DFT results

Crystal & Space group & Functional & Result \\
\hline
As3BiLa4 & Pmmm & r²SCAN+rVV10 & interband imaginary permittivity ε″ at 0.5 eV 8.3; interband imaginary permittivity ε″ at 0.75 eV 11; interband imaginary permittivity ε″ at 1 eV 10; interband imaginary permittivity ε″ at 1.25 eV 9.5; interband imaginary permittivity ε″ at 1.5 eV 9.8; interband imaginary permittivity ε″ at 2 eV 8.2 \\
Ta2Ti2Zn & Fmmm & r2SCAN & interband imaginary permittivity ε″ at 0.5 eV 103; interband imaginary permittivity ε″ at 0.75 eV 62; interband imaginary permittivity ε″ at 1 eV 47; interband imaginary permittivity ε″ at 1.25 eV 29; interband imaginary permittivity ε″ at 1.5 eV 20; interband imaginary permittivity ε″ at 2 eV 14 \\
Ga2In3Sr & Immm & r2SCAN & interband imaginary permittivity ε″ at 3 eV 15; interband imaginary permittivity ε″ at 5 eV 3.0 \\
MnRh2As & Immm & r2SCAN & interband imaginary permittivity ε″ at 0.5 eV 24; interband imaginary permittivity ε″ at 0.75 eV 27; interband imaginary permittivity ε″ at 1 eV 29; interband imaginary permittivity ε″ at 1.25 eV 22; interband imaginary permittivity ε″ at 1.5 eV 20; interband imaginary permittivity ε″ at 2 eV 20 \\
InS2Zr & R3m & r2SCAN & interband imaginary permittivity ε″ at 3 eV 10; interband imaginary permittivity ε″ at 5 eV 8.1 \\
Hf4PtAl & I422 & r2SCAN & interband imaginary permittivity ε″ at 0.5 eV 84; interband imaginary permittivity ε″ at 0.75 eV 82; interband imaginary permittivity ε″ at 1 eV 60; interband imaginary permittivity ε″ at 1.25 eV 37; interband imaginary permittivity ε″ at 1.5 eV 29; interband imaginary permittivity ε″ at 2 eV 17 \\
Sc2Se & P6_3/mmc & r2SCAN & interband imaginary permittivity ε″ at 3 eV 7.7; interband imaginary permittivity ε″ at 5 eV 7.7 \\
GeLa4P2S & P2/m & r²SCAN+rVV10 & interband imaginary permittivity ε″ at 0.5 eV 24; interband imaginary permittivity ε″ at 0.75 eV 20; interband imaginary permittivity ε″ at 1 eV 13; interband imaginary permittivity ε″ at 1.25 eV 9.9; interband imaginary permittivity ε″ at 1.5 eV 8.5; interband imaginary permittivity ε″ at 2 eV 7.5 \\
Mg6PdZn5 & P2/m & r2SCAN & interband imaginary permittivity ε″ at 3 eV 5.6; interband imaginary permittivity ε″ at 5 eV 2.3 \\
AuCu4Y & F-43m & r2SCAN & interband imaginary permittivity ε″ at 0.5 eV 152; interband imaginary permittivity ε″ at 0.75 eV 53; interband imaginary permittivity ε″ at 1 eV 18; interband imaginary permittivity ε″ at 1.25 eV 6.9; interband imaginary permittivity ε″ at 1.5 eV 6.5; interband imaginary permittivity ε″ at 2 eV 14 \\
BiCs2Te3 & Cmcm & r²SCAN+rVV10 & interband imaginary permittivity ε″ at 3 eV 8.3; interband imaginary permittivity ε″ at 5 eV 4.9 \\
Si4Ta3Y2 & P2_1/c & r2SCAN & interband imaginary permittivity ε″ at 3 eV 14; interband imaginary permittivity ε″ at 5 eV 10 \\
Au2Pd9Zr & P4/mmm & r2SCAN & interband imaginary permittivity ε″ at 3 eV 13; interband imaginary permittivity ε″ at 5 eV 6.5 \\
Ni6PdRh & P4/mmm & r2SCAN & interband imaginary permittivity ε″ at 0.5 eV 88; interband imaginary permittivity ε″ at 0.75 eV 41; interband imaginary permittivity ε″ at 1 eV 39; interband imaginary permittivity ε″ at 1.25 eV 37; interband imaginary permittivity ε″ at 1.5 eV 32; interband imaginary permittivity ε″ at 2 eV 25 \\
AlCuNiZn & P4mm & r2SCAN & interband imaginary permittivity ε″ at 3 eV 12; interband imaginary permittivity ε″ at 5 eV 8.9 \\
AuC2Cr4Ga & P-6m2 & r2SCAN & interband imaginary permittivity ε″ at 0.5 eV 48; interband imaginary permittivity ε″ at 0.75 eV 40; interband imaginary permittivity ε″ at 1 eV 44; interband imaginary permittivity ε″ at 1.25 eV 45; interband imaginary permittivity ε″ at 1.5 eV 34; interband imaginary permittivity ε″ at 2 eV 19 \\